Calculated properties

compound; space group; case; functional; theoretical lowest direct band-gap energy E_dir [eV]
Ti2N2S; Cmc2_1, No. 36; [001] axis strained uniaxially by -1%; HSE06; 2.240
KAsHf2O6; Amm2; at 6 GPa; HSE06@PBE; 5.311
Sr4ZnCdPb4O2S12; P-4, No. 81; -; GGA-PBEsol; 0.746
Rb2AsGeH; P2_1/m, No. 11; -; sX-LDA; 0.523